Zr8Co3Cu (C222, no. 21), ε_biax = +0.5% in the (010) plane / DFT-r2SCAN / longest distance from Zr to its first shell of neighbours: 3.505 Å / strain normal to the (010) plane: -0.655 %
Zr2TiPtSe8 (P2/m, no. 10), pressure: 3 GPa / r2SCAN+D3(BJ) / longest distance from Zr to its first shell of neighbours: 2.671 Å / change in volume: -7.012 %
HfZrAg8 (C2/m, no. 12), +3.6% uniaxial deformation along [100] / DFT-r2SCAN / longest distance from Zr to its first shell of neighbours: 3.033 Å / mean transverse strain: -1.199 %
Zr5VC6 (C2/m, no. 12), ε_biax = -2.25% in the (001) plane / DFT-r2SCAN / longest distance from Zr to its first shell of neighbours: 2.366 Å / strain normal to the (001) plane: 1.183 %
Zr3NiO (Cmcm, no. 63), ε_biax = -3% in the (001) plane / DFT-r2SCAN / longest distance from Zr to its first shell of neighbours: 2.353 Å / strain normal to the (001) plane: 2.357 %
Zr2CoGe (P21/m), +0.5% biaxial strain in the (010) plane / DFT-r2SCAN / longest distance from Zr to its first shell of neighbours: 3.061 Å / strain normal to the (010) plane: -0.555 %
HfZrTi2Ni4Si4 (Cm, no. 8), +2.4% uniaxial deformation along [100] / DFT-r2SCAN / longest distance from Zr to its first shell of neighbours: 3.171 Å
dizirconium silicide (Pnma, no. 62), ε_biax = +2.4% in the (001) plane / DFT-r2SCAN / longest distance from Zr to its first shell of neighbours: 3.297 Å / strain normal to the (001) plane: -1.727 %
HfTiZr2O2 (P1, no. 1), pressure: 4.5 GPa / DFT-r2SCAN / longest distance from Zr to its first shell of neighbours: 2.356 Å / change in volume: -2.395 %
Hf2ZrSnS8 (P1, no. 1), pressure: 0.5 GPa / r2SCAN+D3(BJ) / longest distance from Zr to its first shell of neighbours: 2.624 Å / change in volume: -1.635 %
Hf2ZrTiN4 (C2/m, no. 12), -2% uniaxial deformation along [100] / DFT-r2SCAN / longest distance from Zr to its first shell of neighbours: 2.265 Å / mean transverse strain: 0.553 %
HfZr7 (Immm), +2.4% biaxial strain in the (100) plane / DFT-r2SCAN / longest distance from Zr to its first shell of neighbours: 3.412 Å / strain normal to the (100) plane: -1.065 %
ZrS2I2 (P-1), +1% biaxial strain in the (001) plane / HSE06+D3 / longest distance from Zr to its first shell of neighbours: 3.384 Å / strain normal to the (001) plane: -0.545 %
Zr4In2AlGa (Cmmm), +2% biaxial strain in the (001) plane / DFT-r2SCAN / longest distance from Zr to its first shell of neighbours: 3.147 Å / strain normal to the (001) plane: -1.159 %
ZrSnPt2Se8 (P1, no. 1), ε_biax = -1% in the (001) plane / r2SCAN+rVV10 / longest distance from Zr to its first shell of neighbours: 2.813 Å / strain normal to the (001) plane: 0.486 %
ScZr2Au3Al3 (Amm2, no. 38) / DFT-r2SCAN / longest distance from Zr to its first shell of neighbours: 3.566 Å
Zr2TaNbGe2 (Immm, no. 71), ε_biax = +2.4% in the (001) plane / DFT-r2SCAN / longest distance from Zr to its first shell of neighbours: 2.862 Å / strain normal to the (001) plane: -1.280 %
ZrPtS4 (P2/m), -1% biaxial strain in the (100) plane / r2SCAN+D3(BJ) / longest distance from Zr to its first shell of neighbours: 2.549 Å / strain normal to the (100) plane: 0.831 %